Simulation summary

| formula | symmetry | system | functional | remark | result |
|---|---|---|---|---|---|
| monoclinic HfO2 | - | Ta_i defect, spin magnetic moments of 1 and 0 μB in charge states -2 and -3, respectively | HISS + one-dimensional multiphonon theory with HSE06 coupling | one charge is never the lowest (negative U); the carrier changes its orbital on the way; such values missed their lab check badly, and real capture can be far faster | electron trapping cross-section at 300 K, direct multiphonon mechanism, trap charge -2 before capture 2.6e-22 cm² |
| beta-Si3N4 | - | P_Si defect, spin magnetic moments of 0 and 1 μB in charge states -1 and -2, respectively | HISS + one-dimensional multiphonon theory with HSE06 coupling | it has rearranged away from the named sites; one charge is never the lowest (negative U); from an extrapolated curve; such values missed their lab check badly, and real capture can be far faster | electron trapping cross-section at 300 K, direct multiphonon mechanism, trap charge -1 before capture 8.2e-21 cm² |
| Si | - | Cl_i–Sb_Si pair, spin magnetic moments of 0 and 1 μB in charge states +2 and +1, respectively | DD-r2SCAN + one-dimensional multiphonon theory with HSE06 coupling | one charge is never the lowest (negative U); the pair isn't bound at some charges; from an extrapolated curve; such values missed their lab check badly, and real capture can be far faster | σp (direct multiphonon, 300 K, q = +1) 3.8e-18 cm² |
| wurtzite GaN | P63mc | Ga on N's site, net spin 0 μB at charge +4 and 1 μB at charge +3 | DD-r2SCAN + one-dimensional multiphonon theory with HSE06 coupling | one charge is never the lowest (negative U); from an extrapolated curve; other routes probably dominate; such values missed their lab check badly, and real capture can be far faster | electron trapping cross-section at 300 K, direct multiphonon mechanism, trap charge +4 before capture 9.1e-24 cm² |